Calculated properties

Nb5VRh2 in P-4m2
functional: DFT-r2SCAN
Im ε_inter at ħω = 3 eV: 17
Im ε_inter at ħω = 5 eV: 13

Ni8Zn2As in Immm
functional: DFT-r2SCAN
occupation n_4p per As atom: 3.8
band center ε_4p − EF of occupied As states: -5.42 eV

Al2 Ga2 Yb1 in I4/mmm
functional: DFT-r2SCAN
occupation n_5d per Yb atom: 1.8
band center ε_5d − EF of occupied Yb states: -3.91 eV
occupation n_4f per Yb atom: 13.8
band center ε_4f − EF of occupied Yb states: -0.52 eV
occupation n_4s per Ga atom: 0.9
band center ε_4s − EF of occupied Ga states: -7.52 eV

Li2Cu2Br5 in P-1
functional: r2SCAN+rVV10
m*_DOS,h: 5.1 m_0
300 K effective density of valence-band states NV: 2.9e+20 cm^-3
valence-band separation Ev1 − Ev2 within the VBM spin channel: 0.05 eV

Mo1 Sc8 in I4/mmm
functional: DFT-r2SCAN
E_form: 0.14 eV per atom

Mo2 V7 W2 in C2/m
functional: DFT-r2SCAN
D(EF) with spin-orbit interaction: 0.99 per eV per atom

Ca2Cu2Al in Immm
functional: DFT-r2SCAN
resistivity × MFP, worst axis: 35.2 ×10⁻¹⁶ Ω m²

Mn1 Pd9 V2 in P4/mmm
functional: DFT-r2SCAN
mean V Bader volume: 10.1 Å3
mean Mn Bader volume: 11.1 Å3
mean Pd Bader volume: 16.1 Å3